Simulation summary

[LDA] In3Al3As2N3Sb (space group Cm, #8): density of states within about 0.4 eV of the Fermi level = 0.117 states/eV per atom
[rev-vdW-DF2] ZrTi2Nb6 (space group Fmmm, #69): density of states within about 0.4 eV of the Fermi level = 1.512 states/eV per atom
[r²SCAN+D3(BJ)-ATM] hafnium tritelluride (HfTe3) (space group P21/m, #11): density of states within about 0.4 eV of the Fermi level = 0.292 states/eV per atom
[LDA] Ta2VN3 (space group P-62c, #190): density of states within about 0.4 eV of the Fermi level = 0.268 states/eV per atom
[LDA] AgIn2NiBi2 (space group F222, #22): density of states within about 0.4 eV of the Fermi level = 0.485 states/eV per atom
[r²SCAN] MgYTeSe (space group Cm, #8): density of states within about 0.4 eV of the Fermi level = 0.468 states/eV per atom, highest zone-centre vibration of the computed cell = 217.2 cm⁻¹
[WC] HfVPt2 (space group Imma): density of states within about 0.4 eV of the Fermi level = 0.756 states/eV per atom
[HSE] Ti3TaC2 (space group R-3m, #166): density of states within about 0.4 eV of the Fermi level = 0.519 states/eV per atom
[AM05] MnFeZnAl3 (space group I4/mmm, #139): density of states within about 0.4 eV of the Fermi level = 0.763 states/eV per atom, spin polarisation near the Fermi level = -50.76 %, largest spin moment on one atom = 1.250 μB
[GGA-PBEsol] CuInSn (space group P42/mmc, #131): density of states within about 0.4 eV of the Fermi level = 0.337 states/eV per atom
[BEEF-vdW] Sc2Zr2FeRuCo2 (space group I4mm, #107): density of states within about 0.4 eV of the Fermi level = 0.551 states/eV per atom
[GGA-PBEsol] IrRuO4 (space group P-421m), 2 + 2 superlattice: density of states within about 0.4 eV of the Fermi level = 0.481 states/eV per atom, shear modulus (Hill average) = 102.5 GPa, Young's modulus (Hill average) = 275.5 GPa, Poisson's ratio (Hill average) = 0.343
[r²SCAN] NbPt2Ni (space group C2/m, #12): density of states within about 0.4 eV of the Fermi level = 0.907 states/eV per atom, spin polarisation near the Fermi level = 28.05 %, highest zone-centre vibration of the computed cell = 210.3 cm⁻¹, largest spin moment on one atom = 0.410 μB
[HSE] Sr2Pt3Cu (space group R-3m, #166): density of states within about 0.4 eV of the Fermi level = 0.370 states/eV per atom
[AM05] germanium carbide (GeC) (space group Ama2, #40): density of states within about 0.4 eV of the Fermi level = 0.243 states/eV per atom
[r²SCAN+rVV10+SOC] TaNbRh4Al6 (space group I4/mmm, #139): density of states within about 0.4 eV of the Fermi level = 0.342 states/eV per atom, energy of mixing from NbRh2Al3 and TaRh2Al3 in the P4/mmm structure = 2.673 meV/atom